DFT results

According to DFT-PBEsol, NiPd3 (P63/mmc, hexagonal) has a maximum atomic magnetic moment μ_max of 0.90 μB, a spontaneous magnetization of 0.39 T, an absolute spin polarisation at the Fermi level of 68 % and an energy by which FM order is favored over the best competing order of 49 meV per magnetic atom.
According to r²SCAN+U, molybdenum pentoxide (Mo2O5) (Pmmn, orthorhombic) has a maximum atomic magnetic moment μ_max of 0.40 μB, a spontaneous magnetization of 0.00 T and an energy by which FM order is favored over the best competing order of -121 meV per magnetic atom.
At the r²SCAN+rVV10 level, LaScC2 (P21/m, monoclinic) (remark: the magnetic order is undecided) shows a maximum atomic magnetic moment μ_max of 0.08 μB, a spontaneous magnetization of 0.06 T and an absolute spin polarisation at the Fermi level of 30 %.
According to DFT-r2SCAN, VPdAu (Pmmn, orthorhombic) has a maximum atomic magnetic moment μ_max of 1.90 μB, a spontaneous magnetization of 0.00 T, an absolute spin polarisation at the Fermi level of 0.00 % and an energy by which FM order is favored over the best competing order of -171.2 meV per magnetic atom.